Calculated properties

| Formula | Case | Theory | Remark | (0/-1) charge transition level above the VBM of amorphous Al₂O₃ [eV] |
|---|---|---|---|---|
| interstitial H near the interface of amorphous Al2O3 on amorphous SiO2 | 3.5 Å into the amorphous SiO2 from interface 2, bonded to 1 O at charge +1, bonded to 2 Al at charge -1 | TASK | one site in one model; a metastable level in HSE06; its depth differs with its charge; the same calculation in HSE06 missed its lab check | 1.57 |